First-principles data

Compound, Space group, Case, Functional, Remark, Result
SrIn2O4, Pnma, -1.6% biaxial strain in the (001) plane, r²SCAN+D3(BJ), -, "mean clamped-ion dielectric constant 4.152; n_avg (long-wavelength limit, mean over directions) 2.038"
Ag3Te2, P-3m1, -, PET-OMAD-S (machine-learned potential), without LO-TO splitting, top zone-centre optical mode 127 1/cm
AlScBiLaO6, #146, -, MACE-MPA-0 (machine-learned potential), -, B_0 143 GPa
TiHf4, R-3m, -, GGA-PBEsol, -, formation energy from the elements 0.16 eV/atom
Al2Pt4HfY, #187, -, PET-OMat-S (machine-learned potential), -, V/N 18.1 A^3/atom
Pt4IrCo5Gd2, #71, -, MACE-MPA-0 (machine-learned potential), -, transverse wave speed c_T in a polycrystalline solid 2.202 km/s; Debye temperature derived from elastic moduli 289.8 K
Pb2SiGe2C, P3m1, -, MS-PBEl, -, V/N 24.0 A^3/atom
BiGaO2S, P4mm, -, rVV10, -, formation energy from the elements -1.34 eV/atom